Computed values

compound; space group; case; method; unrelaxed defect formation energy [eV]; ΔM_net [μB]
intermetallic Pd2Al; Pnma, No. 62; point defect V_Pd[0], site 4c at 0.16 0.25 0.57, Pd-rich; r2SCAN; 1.90; 0.0